- HfZr2Au (space group P4/mmm): r2SCAN elastic modulus c11 193 GPa, elastic modulus c12 61.1 GPa, elastic modulus c13 101 GPa, elastic modulus c33 158 GPa, elastic modulus c44 74.5 GPa, elastic modulus c66 37.1 GPa
- lithium radium phosphide Li3RaP2 (space group C2/m): r2SCAN P–P nearest-neighbor distance 2.28 Å, dNN(Li–P) 2.53 Å, Li–Li nearest-neighbor distance 2.62 Å, dNN(Ra–P) 3.28 Å
- Sc-Zr-In compound ScZrIn (space group P63/mmc): r2SCAN electronic DOS at the Fermi energy 0.39 per eV per atom
- SrNbP (space group P4/nmm): r2SCAN+rVV10 volume-normalised absorption cross-section of a small spherical particle in water over 400–700 nm 14 μm²/μm³, volume-normalised absorption cross-section of a small spherical particle in water over 700–1350 nm 9.1 μm²/μm³